DFT results

Q: What does r2SCAN meta-GGA give for TaNbVRu (space group P4mm)?
A: The mean Bader basin volume (Ta) is 16.1 Å³, the mean Bader basin volume (Nb) is 15.4 Å³, the mean Bader basin volume (V) is 12.2 Å³ and the mean Bader basin volume (Ru) is 18.8 Å³.

Q: What does r2SCAN meta-GGA give for ordered ZrSb₀.₅As₀.₅ (space group P6₃/mmc, hexagonal)?
A: The computed band gap is 0.00 eV.

Q: What does r2SCAN meta-GGA give for ordered Cs₁.₅K₀.₅ZnH₄ (space group P3̄m1, trigonal)?
A: The quadrupole coupling size (Zn) is 8.63 MHz and the highest NQR line (Zn) is 2.59 MHz.

Task: estimate the r2SCAN meta-GGA result for the rubidium bismuth oxide RbBiO₃ (space group R3̄, rhombohedral).
Answer: formation energy -1.26 eV/atom

Task: estimate the r2SCAN meta-GGA result for Zr2Fe2Al (space group Cmmm).
Answer: magnetisation 0.44 T and spin polarisation at Fermi level -12 %

Task: estimate the HSE06 hybrid DFT result for DyFeO₃ orthoferrite (remark: 4f moments left out).
Answer: sizes of the largest moments within atomic spheres (Fe) 3.98 μB

Task: estimate the r²SCAN+U result for the tantalum vanadium oxide TaVO₄ (space group P2₁/c, monoclinic).
Answer: elastic constant (C44) 154 GPa, elastic constant (C55) 107 GPa, elastic constant (C66) 189 GPa, elastic constant (C15) 26.7 GPa, elastic constant (C25) -29.3 GPa and elastic constant (C35) 10.4 GPa

Task: estimate the r²SCAN+rVV10 result for C₁₀H₁₁BrO₂ (space group P2₁, monoclinic).
Answer: mean electron effective mass 5.10 m_e

Task: estimate the r2SCAN meta-GGA result for Zr₂MnRu intermetallic (space group P4/mmm, tetragonal).
Answer: mean Bader basin volume (Zr) 14.7 Å³, mean Bader basin volume (Mn) 17.6 Å³ and mean Bader basin volume (Ru) 23.4 Å³

Task: estimate the r²SCAN+U+rVV10 shifted to the HSE06 gap result for K₂VBr₂Cl₄ (space group I4/m, tetragonal).
Answer: computed onset above band gap 0.36 eV, onset of direct absorption at 10 per μm 2.78 eV, direct absorption at 589 nm 0.00 per μm and efficiency of an ideal solar cell 0.5 μm thick by direct absorption 11.6 %

Task: estimate the r2SCAN meta-GGA result for TiMn intermetallic (space group Pm3̄m, cubic).
Answer: nearest neighbours (Ti–Mn) 2.62 Å

Task: estimate the r2SCAN meta-GGA result for ScMg₃Ag intermetallic (space group Pnma, orthorhombic).
Answer: formation energy -0.09 eV/atom

Q: What does r²SCAN+U give for BaSn2VF8 (space group P-1)?
A: The bulk over shear modulus is 1.67, the longitudinal sound speed is 3.52 km/s, the transverse sound speed is 2.03 km/s, the mean sound speed is 2.25 km/s, the Debye temperature is 264 K and the minimum lattice thermal conductivity is 0.65 W/(m K).

Q: What does r2SCAN meta-GGA give for CaYSe2F (space group P4/nmm)?
A: The shear modulus is 15.1 GPa, the Young's modulus is 41.9 GPa, the Poisson ratio is 0.39, the density is 4.46 g/cm³, the hydrostatic bulk modulus is 62.6 GPa and the universal anisotropy index is 18.

Q: What does r²SCAN+U give for the lithium manganese iron oxide Li₅Mn₃Fe₂O₁₀ (space group P1̄, triclinic)?
A: The nearest neighbours (Mn–O) is 1.89 Å, the nearest neighbours (Fe–O) is 1.93 Å and the nearest neighbours (Li–O) is 2.02 Å.

Q: What does r²SCAN+rVV10 give for the strontium tin selenide SrSn₂Se₄ (space group Cmcm, orthorhombic)?
A: The reflectance (450 nm) is 38 %, the reflectance (550 nm) is 32 %, the reflectance (633 nm) is 32 % and the reflectance (650 nm) is 31 %.